Q: What does r²SCAN give for a tin-for-hafnium substitution (Sn_Hf) in monoclinic hafnium oxide (M_tot = 1 μ_B at q = -1, M_tot = 0 μ_B at q = -2) (remark: one charge is never the lowest (negative U); this method missed its lab check)?
A: The E(-/2-) - E_VBM is 3.63 eV and the E_CBM - E(-/2-) is 0.95 eV.